| compound | symmetry | case | theory | result |
|---|---|---|---|---|
| Au6La5Sr | C2/m | Au-site Ga (next to 6 Au, 6 La and 2 Sr), 1 in 18 | r2SCAN | unit cell dimension a 5.348 angstrom; lattice constant b 16.07 angstrom; cell length c 7.536 angstrom; average nearest-neighbor distance at the 14-coordinate dopant site 3.486 angstrom; ΔV/V (per-atom volumes) 0.059 % |
| AgNbZr2 | - | (110)-oriented slab, about 7 Å thick, with Au for the outermost Ag | r2SCAN | D(E) averaged from about 0.2 eV below to about 0.2 eV above EF 1.345 states/eV per atom |
| NiCoFe3(110) slab | P4mm | 6.9 Å film | PBEsol | net magnetization 2.06 μB per atom |
| NbAl2KO6(001) slab | C2/c | 11.3 Å film | HSE06 | EA 2.94 eV |